| Compound | Symmetry | Theory | Remark | Highest phonon wavenumber at q = 0 (without LO–TO splitting) [1/cm] |
|---|---|---|---|---|
| Zn2GeO3 | P3m1 | DFT (LDA) | without LO-TO splitting | 556 |